First-principles data

crystal & case & theory & average in-plane Young's modulus of the sheet [N/m] \\
\hline
PtS$_2$ & two-dimensional structure & PET-OMAD-S (machine-learned potential) & 66.28 \\
Br$_4$LiSb & two-dimensional structure & PBEsol & 19.21 \\
SnTe & two-dimensional structure & PBEsol & 51.96 \\
FeCl2 & sheet & MACE-MPA-0 (machine-learned potential) & 34.92 \\
BiSSbTe$_2$ & two-dimensional structure & SevenNet-0 (machine-learned potential) & 25.39 \\
SSeZr & two-dimensional structure & r2SCAN & 72.54 \\
SeSnTe & two-dimensional structure & PBEsol & 46.05 \\
BSb & sheet & WC & 86.64 \\
Te$_2$Ti & two-dimensional structure & PBEsol & 42.28 \\
Se$_3$Y$_2$ & two-dimensional structure & PBE & 68.29 \\
Cl$_2$NbS$_2$ & two-dimensional structure & PET-MAD-S 1.6 (machine-learned potential) & 52.83 \\
MoSSe & sheet & PBE & 113.4 \\